Calculated properties

Q: What does DFT-PBEsol give for Ta on Ru's site in hcp Ru in P63/mmc (remark: this method missed its lab check)?
A: The change in defect formation energy at -1.5% volumetric strain under hydrostatic deformation is 132 meV, the change in defect formation energy at +1.5% volumetric strain under hydrostatic deformation is -128 meV, the strain-induced change in formation energy, (001) biaxial strain of -2% is 222 meV, the strain-induced change in formation energy, (001) biaxial strain of +2% is -202 meV, the strain-induced shift in formation energy, uniaxial stress along [100], ε = -1% is 38 meV and the strain-induced shift in formation energy, uniaxial stress along [100], ε = +1% is -38 meV.

Q: What does B2GP-PLYP-D3(BJ)//ωB97X-D3(BJ) give for the gas-phase dissociative ionization e⁻ + In(allyl)2 → In(allyl) + allyl⁺ + 2 e⁻ (remark: not checked against measurements; a structure keeps a stray imaginary mode)?
A: The thermodynamic threshold (T = 0 K) is 8.24 eV.

Q: What does DFT-r2SCAN give for Mg substituting for C in 4H-silicon carbide in P6$_3$mc, #186 (4H, C k site, neutral charge state, off-site Mg (interstitial–vacancy-like))?
A: The distance r(Mg–C) to the nearest C (counting atoms neighbouring Mg or its initial position) is 2.09 Å, the Mg–C stretching force constant for the nearest C among the neighbors of Mg and of its initial site is 6.0 eV/Å², the d(Mg–C) for the 2nd–3rd closest C neighboring Mg or its starting site is 2.11 Å, the spring constant for stretching between magnesium and each of the 2nd through 3rd closest carbon atoms adjacent to it or to its initial position is 5.3 eV/Å², the Mg–Si distance for the 2 nearest Si atoms among the neighbors of Mg and of its initial site is 2.26 Å and the Mg–Si bond-stretching force constant k (2 closest Si among the neighbours of Mg and of its original site) is 12.2 eV/Å².

Q: What does HSE06 ΔSCF on r²SCAN+rVV10 geometries give for a C atom (bonded to H and 2 C; one of 5 alike) of intact adsorbed benzaldehyde on hydroxylated m-HfO$_2$($\bar{1}$11) with terminal and bridging OH coverages of 2.3 and 2.3 nm⁻² (adsorbate coverage of 0.76 per nm²) (remark: not checked against measurements)?
A: The core-level C 1s binding-energy shift (relative to C bonded to H and 2 C in gaseous benzaldehyde, 1.39 and 1.39 Å from its heavy neighbours) is -0.06 eV.